We ran r2SCAN-D4//ωB97X-D3(BJ) on the reaction SiH3OO(g) → SiH3O(g) + O(g) (parent molecule: silylperoxyl radical) (remark: not checked against measurements) and found that its bond strength (BDE, 0 K) is 2.71 eV.

When the reaction RhCl2(NH2)(g) → RhCl(NH2)(g) + Cl(g) is calculated with B2GP-PLYP-D3(BJ)//ωB97X-D3(BJ) (remark: not checked against measurements; a ground state's spin is unsure), the bond strength (BDE, 0 K) is 3.01 eV.

We ran r2SCAN-D4//ωB97X-D3(BJ) on the reaction SiHF2(g) → SiF2(g) + H(g) (remark: not checked against measurements) and found that its bond strength (BDE, 0 K) is 1.99 eV.

When the gas-phase dissociation Si(NH2)(OMe) → Si(OMe) + NH2 is calculated with PBE0-D3(BJ)//ωB97X-D3(BJ) (remark: not checked against measurements), the bond strength (BDE, 0 K) is 4.32 eV.

When the gas-phase dissociation GeMe2Cl2 → GeMe2Cl + Cl is calculated with ωB97M-V//ωB97X-D3(BJ) (remark: not checked against measurements), the bond strength (BDE, 0 K) is 4.28 eV.

We ran PBE0-D3(BJ)//ωB97X-D3(BJ) on the gas-phase dissociation SiF(NMe2)3 → Si(NMe2)3 + F (remark: not checked against measurements) and found that its bond strength (BDE, 0 K) is 6.74 eV.

We ran ωB97M-V//ωB97X-D3(BJ) on the unimolecular gas-phase decomposition of AuCl(PH3) to AuCl + PH3 (remark: not checked against measurements) and found that its bond strength (BDE, 0 K) is 2.26 eV.

When the gas-phase dissociation MoCpCl → MoCl + Cp is calculated with PBE0-D3(BJ)//ωB97X-D3(BJ) (remark: not checked against measurements), the bond strength (BDE, 0 K) is 3.73 eV.